First-principles data

r2SCAN ΔSCF on r2SCAN+rVV10 geometries run on AlN(0001), with three F for every four top Al atoms, surface Al atom (bonded to 3 N and F; 1.8 Å below the adsorbate-free surface's top heavy atom; one of 2 alike) beside reacted HBr (split into Br (on Al) and H (on F)), coverage 1.00 per nm² (remark: its lab check passed, but had no case like this; the slab has an unscreened polarization field; the slab's own field lowers the top's lines by roughly 0.55 eV against the substrate's; its calibration, in a metal, may not carry over; other products may be lower) finished: BE(Al 2p3/2) relative to E_vac of the surface prior to adsorption (single-line experimental calibration) = 81.00 eV
PBEsol ΔSCF on r2SCAN+rVV10 geometries run on bare α-Al2O3(0001), surface Al atom (bonded to 3 O, and to N of the adsorbate; 0.5 Å above the adsorbate-free surface's top heavy atom) beside the adsorbed product of the step SiH3* → SiH2* + H* (earlier: SiH3(NiPr2) dissociates at its bond to NiPr2), coverage 0.73 per nm² (remark: its lab check passed, but had no case like this; its calibration, in a metal, may not carry over; the product may have lower forms) finished: BE(Al 2p3/2) relative to E_vac of the surface prior to adsorption (single-line experimental calibration) = 78.24 eV
PBEsol ΔSCF on r2SCAN+rVV10 geometries run on TiO2(101) (anatase, clean surface), Al atom (bonded to 3 C, and to O of the surface) of intact adsorbed AlMe3, θ = 0.86 nm⁻² (remark: its lab check passed, but had no case like this; its calibration, in a metal, may not carry over) finished: BE(Al 2p3/2) relative to E_vac of the surface prior to adsorption (single-line experimental calibration) = 77.69 eV
r2SCAN ΔSCF on r2SCAN+rVV10 geometries run on bare (111)-oriented aluminum surface, surface Al atom (bonded to 9 Al, and to Cl of the adsorbate; 0.1 Å above the adsorbate-free surface's top heavy atom) beside reacted Si2Cl6 (split into Cl5Si2 (on Al) and Cl (on Al)), θ = 0.91 nm⁻² (remark: its lab check passed, but had no case like this; other products may be lower) finished: Al 2p3/2 binding energy (referenced to the Fermi level, calibrated to one measured line) = 72.96 eV, Al 2p3/2 relative binding energy (substrate line set to zero) = 0.31 eV, initial-state component of the Al 2p3/2 binding energy shift with respect to the substrate line = 0.38 eV, Al 2p3/2 final-state shift vs. the substrate line = -0.07 eV
RPBE ΔSCF on r2SCAN+rVV10 geometries run on bare Cu(111), Al atom (bonded to C, and to 3 Cu of the surface) of intact adsorbed AlMe, coverage 1.14 per nm² (remark: its lab check passed, but had no case like this; its calibration, in a metal, may not carry over) finished: Al 2p3/2 binding energy (referenced to the Fermi level, calibrated to one measured line) = 72.79 eV
PBEsol ΔSCF on r2SCAN+rVV10 geometries run on bare (110)-oriented tungsten surface, Al atom (bonded to 2 C and Cl, and to 3 W of the surface) of intact adsorbed AlMe2Cl, θ = 0.88 nm⁻² (remark: its lab check passed, but had no case like this; its calibration, in a metal, may not carry over; at best metastable, as a reacted form is lower) finished: Al 2p3/2 binding energy (referenced to the Fermi level, calibrated to one measured line) = 72.70 eV
HSE06 ΔSCF on r2SCAN+rVV10 geometries run on α-cristobalite SiO2(101) surface with 4.9 Cl atoms per nm², Al atom (in CH3AlCl; bonded to C and Cl, and to 2 Cl of the surface) of reacted AlMe2Cl (split into CH3AlCl2 (with Cl from the slab, on Cl) and CH3 (on Si)), θ = 0.61 nm⁻² (remark: its lab check passed, but had no case like this; its calibration, in a metal, may not carry over; other products may be lower) finished: BE(Al 2p3/2) relative to E_vac of the surface prior to adsorption (single-line experimental calibration) = 80.23 eV
HSE06 ΔSCF on r2SCAN+rVV10 geometries run on hydroxylated hexagonal La2O3(0001), with 10.0 OH per nm², Al atom (in CH4AlO; bonded to O and C, and to 2 O of the surface) of the adsorbed product of the step O-AlMe2* + H2O → O-AlMe(OH)* + CH4 (earlier: AlMe3 monomer binds at O-H and loses Me as CH4), coverage 0.83 per nm² (remark: its lab check passed, but had no case like this; one of several forms of this termination; the surface is metastable, as it has a lower form; its calibration, in a metal, may not carry over; the product may have lower forms; a little less sure, as it converged slowly) finished: BE(Al 2p3/2) relative to E_vac of the surface prior to adsorption (single-line experimental calibration) = 76.95 eV